Calculated properties

When a Li-for-Mg substitution paired with a Mg vacancy in MgO (charge -1, spin 1, about C2v symmetry, nucleus: Mg with 6 O at 2.02 to 2.20 Å, 2.2 Å from the atom with the most spin, mean of 2 alike) is calculated with r²SCAN on HSE06 geometries, the C_Q(²⁵Mg) is 4.75 MHz and the Voronoi atomic spin population ρ is 0.008 electrons.